At the HSE06 level, cesium lead bromide (CsPbBr3) (space group P4/mbm, No. 127) (uniaxial strain ε = -2% along [001]) shows an average transverse strain of 0.627 %.
At the HSE06 level, high-temperature hexagonal BaAl2O4 (uniaxial strain ε = -1.2% along [0001]) shows an average transverse strain of 0.279 %.